First-principles data

r²SCAN+rVV10 gives AgSb2Se4 (space group C2/m, No. 12) a volume per atom of 25.7 Å^3/atom.
r²SCAN+rVV10 predicts that La3ZnN (space group P4/mbm, No. 127) has an enthalpy of formation of -0.78 eV/atom.
DFT (r2SCAN) gives Ca3Cu4 (space group Cmcm, No. 63) a color coordinate L* of 86, a CIELAB a* of -1, a CIE b* of 11 and a CIELAB chroma of 11.
DFT (r2SCAN) predicts that Sc2MoIr5B2 (space group P4/mbm, No. 127) has an ε1 at 633 nm of 14 and an imaginary relative permittivity (2nk) at 633 nm of 28.
r²SCAN+U+rVV10 predicts that Ag2MoCl6 (space group P-1, No. 2) has an average Bader volume of Ag of 20.7 Å³, an average Bader volume of Mo of 12.3 Å³ and an average Bader volume of Cl of 25.6 Å³.
DFT (r2SCAN) predicts that Li2Ti2Ir2GaSi (space group P-4m2, No. 115) has a nearest-neighbour Ir–Si distance of 2.57 Å, a nearest-neighbour Ti–Ir distance of 2.57 Å, a nearest-neighbour Li–Ti distance of 2.60 Å and a nearest-neighbour Li–Ga distance of 2.61 Å.
DFT (r2SCAN) gives LiAu3Sn4 (space group P63mc, No. 186) an ωp of 4.64 eV, a square root of the mean-square Fermi velocity of 8.50 ×10⁵ m/s, a resistivity–mean free path product (ρλ) of 20.0 ×10⁻¹⁶ Ω m², a lowest plasma frequency ωp of 3.58 eV, an ωp,max of 5.09 eV and a ρ0λ along the best axis of 16.5 ×10⁻¹⁶ Ω m².
r²SCAN+rVV10 gives CsLiPb2Br6 (space group R3) a mean Bader effective charge QB of Cs of 0.86 e, a mean Bader effective charge QB of Li of 0.92 e, a mean Bader effective charge QB of Pb of 1.20 e and a mean Bader effective charge QB of Br of -0.70 e.
DFT (r2SCAN) predicts that NbPt5Al (space group P4/mmm, No. 123) has a nearest-neighbour Pt–Al distance of 2.52 Å, a nearest-neighbour Nb–Pt distance of 2.78 Å and a nearest-neighbour spacing d(Pt–Pt) of 2.78 Å.
DFT (r2SCAN) gives Sr2MgIr4Sn3 (space group P-4m2, No. 115) a C_abs/V of a small sphere in water (400–700 nm) of 20 μm²/μm³ and a C_abs/V of a small sphere in water (700–1350 nm) of 5.5 μm²/μm³.
DFT (r2SCAN) gives Hf2RhIrAs2 (space group Pm) a computed lowest direct bandgap of 0.24 eV and a computed electronic band gap Eg with SOC included of 0.16 eV.
r²SCAN+rVV10 gives Y8GeP3Te3 (space group R-3m) an imaginary part of the interband dielectric function at 0.5 eV of 30, an imaginary part of the interband dielectric function at 0.75 eV of 13, an imaginary part of the interband dielectric function at 1 eV of 5.9, an imaginary part of the interband dielectric function at 1.25 eV of 4.0, an imaginary part of the interband dielectric function at 1.5 eV of 5.5 and an imaginary part of the interband dielectric function at 2 eV of 6.6.